{"formula": "BaSeS", "sg": "Cmcm, No. 63", "case": "two-dimensional (2D) nanosheet, 3-layer stack", "xc": "HSE06+D3", "electron affinity [eV]": 3.09}
{"formula": "CuAg5", "sg": "P-3m1, No. 164", "case": "Mn substitutional on Cu (Mn_Cu), substitution level 1/4", "xc": "DFT (PBEsol)", "density of states within about 0.4 eV of the Fermi level [states/eV per atom]": 0.320, "spin polarisation near the Fermi level [%]": -20.98, "net spin moment of the cell [μB]": 4.407, "largest spin moment on one atom [μB]": 4.098}
{"formula": "rhombohedral AlBiO3", "sg": "R3c, No. 161", "case": "Rh substitutional on Bi (Rh_Bi), substitution level 1/8", "xc": "hybrid DFT (HSE06)", "remark": "doubtful: it includes the strain energy of another functional's geometry", "substitution energy [eV]": 2.16}
{"formula": "Hf8C3N4", "sg": "C2/m, No. 12", "xc": "hybrid DFT (HSE06)", "density of states within about 0.4 eV of the Fermi level [states/eV per atom]": 0.186}